{"formula": "wurtzite GaN", "sg": "P63mc", "case": "Ga-site Be (Be_Ga), charge -1, no free-carrier scattering, 1e20 defects/cm³, averaged over directions", "xc": "PBEsol (partly with r2SCAN force constants) + T-matrix and Boltzmann transport", "remark": "the same calculation in r2SCAN missed its lab check on dopants that give free carriers; the defect's scattering is probably a little low", "κ_lat(200 K) [W/mK]": 240, "κ_lat(400 K) [W/mK]": 112, "κ_lat(600 K) [W/mK]": 74.7}
{"formula": "the gas-phase reaction Zr(NEtMe)(OMe)3 → Zr(NEtMe)(OMe)2 + OMe", "xc": "PBE0-D3(BJ)", "Zr-O bond length to the leaving ligand in the reactant [Å]": 1.932, "total Mayer-Wiberg bond order to the leaving ligand": 0.93, "reciprocal of the compliance constant of the bond that breaks [N/m]": 359, "Bader charge of the leaving ligand in the reactant [e]": -0.67, "vertical bond dissociation energy, electronic energy only [kJ mol⁻¹]": 496}
{"formula": "amorphous In-Ga-Zn oxide (In:Ga:Zn = 10:1:1)", "case": "O atom (bonded to 3 In and 1 Ga; 2.79 Å from the defect) at an O vacancy holding one H (charge -1; as H on metal; the missing O was bonded to 2 In and 1 Ga; nearest metals Ga at 2.0 Å, In at 2.7 Å, In at 3.0 Å, In at 3.1 Å and In at 3.4 Å)", "xc": "HSE06 on r2SCAN geometries", "remark": "such values missed their lab check; a learned potential made the glass; it may ionize in a larger cell; metals trap two of the electrons, and in HSE06 such forms are almost never as stable as charge +1; includes a lasting rearrangement of the glass", "oxygen-17 quadrupolar coupling C_Q [MHz]": -2.02}
{"formula": "SiHCl3* dissociation to SiCl3* + H* at the (110) surface of tungsten", "xc": "r2SCAN+rVV10//rev-vdW-DF2", "remark": "the same calculation in rev-vdW-DF2 missed its lab check; it probably has a faster way to split; the saddle is mainly another motion than the bond's breaking", "activation energy (Ea) relative to the adsorbed reactant state [eV]": 0.18, "transition-state energy referenced to the vapor-phase reactant [eV]": -0.54}
{"formula": "non-crystalline SiO2 with 1 mol of OH per 6 mol of Si (simulation cell Si36O75H6)", "case": "one He atom, at one cell's lowest site, centred 3.2 Å from the nearest atom of the undisturbed glass, closest contacts He to O 3.20 Å and He to O 3.21 Å, at rest", "xc": "r2SCAN+rVV10", "remark": "the glass is a bond-switching model", "helium partial charge from Bader analysis [e]": -0.01, "displacement of the most displaced atom of the amorphous host [Å]": 0.03, "distortion energy of the glass matrix [eV]": 0.00}
{"formula": "gaseous MoCp2Me", "case": "name: bis(cyclopentadienyl)(methyl)molybdenum", "xc": "binary-encounter-Bethe (BEB) theory on Hartree-Fock orbitals with an ωB97M-V threshold", "remark": "not checked against measurements; Hartree-Fock's electronic state may differ from DFT's", "⟨σ_ion v⟩ for Maxwellian electrons at kT_e = 2 eV [m³/s]": 2e-15, "⟨σ_ion v⟩ for Maxwellian electrons at kT_e = 3 eV [m³/s]": 1.1e-14, "⟨σ_ion v⟩ for Maxwellian electrons at kT_e = 5 eV [m³/s]": 5.3e-14, "⟨σ_ion v⟩ for Maxwellian electrons at kT_e = 10 eV [m³/s]": 2.3e-13}
{"formula": "reduced-density amorphous InGaZnO4 (ρ = 5.24 g cm⁻³)", "case": "Ga atom (bonded to 4 O; 3.24 Å from the defect) at an O vacancy holding one H (charge +1; as H on metal; the missing O was bonded to 1 In and 2 Zn; nearest metals Zn at 1.8 Å, In at 2.2 Å, Zn at 2.9 Å, Ga at 3.1 Å and Ga at 3.2 Å)", "xc": "r2SCAN", "remark": "not checked against measurements; a learned potential made the glass; without the cell's charged background, about 0.2 eV higher per unit of positive charge; with the core hole its sign may differ", "ΔEB(Ga 1s, initial state) with respect to the pristine-film Ga average [eV]": -0.07, "initial-state Ga 1s core-level binding energy shift relative to the same atom in the defect-free structure [eV]": 0.29}
{"formula": "3C-SiC", "case": "C-site Bi (Bi_C), charge +1", "xc": "HSE06", "Bi self-force constant (same in all directions) [eV/Å²]": 27.7}
{"formula": "α-quartz SiO2", "case": "complex formed by H in an interstitial position and interstitial O (H_i–O_i), charge 0, spin 1/2, about C1 symmetry, nucleus: H with 1 O at 0.98 Å, part of the defect, 0.98 Å from the atom with the most spin", "xc": "r2SCAN on HSE06 geometries", "isotropic component of the ¹H hyperfine tensor [MHz]": -51.0, "axial component b of the ¹H hyperfine tensor (with A∥ = a + 2b) [MHz]": 34.3, "Voronoi atomic spin population ρ [electrons]": 0.013}
{"formula": "N interstitial at the Σ3 (112)[1-10] symmetric tilt grain boundary in CsCl-type RuAl", "case": "one solute atom per 0.87 nm²", "xc": "PBEsol", "remark": "not checked against measurements", "free-surface minus interface segregation energy per solute atom (Rice-Wang, negative = embrittling), with the most stable site on either fracture surface [eV]": -0.73}
{"formula": "monoclinic HfO2", "sg": "P21/c", "case": "complex formed by O-site S and N in an interstitial position (S_O–N_i), charge -3, on the O site with 3 Hf at 2.04 to 2.14 Å, atom: S with 3 Hf at 2.32 to 2.51 Å and 6 O at 2.66 to 2.95 Å, part of the defect", "xc": "r2SCAN ΔSCF", "remark": "such values missed their lab check, which had only other elements", "S 2p core-level binding energy shift relative to substitutional S on the O site in charge state 0 [eV]": -0.71, "initial-state component of the S 2p XPS chemical shift, referenced to sulfur substituting for oxygen in the 0 charge state [eV]": -0.70, "final-state relaxation contribution to the S 2p BE shift (reference: S on the O sublattice at charge 0) [eV]": -0.01}
{"formula": "hydroxylated wurtzite ZnO(0001) (5.6 bridging OH/nm²)", "case": "surface Zn atom (bonded to 4 O, and to Cl of the adsorbate; 1.0 Å below the adsorbate-free surface's top heavy atom) beside the adsorbed product of the step O-H* + MoO2Cl2 → O-MoO2Cl* + HCl, coverage 0.92 per nm²", "xc": "PBEsol ΔSCF on r2SCAN+rVV10 geometries", "remark": "its lab check passed, but had no case like this; the slab has an unscreened polarization field; the slab's own field lowers the top's lines by roughly 0.2 eV against the substrate's; its calibration, in a metal, may not carry over; the product may have lower forms", "Zn 2p3/2 core ionization energy (relative to the vacuum level of the surface with no adsorbate, calibrated using one experimental peak) [eV]": 1024.37}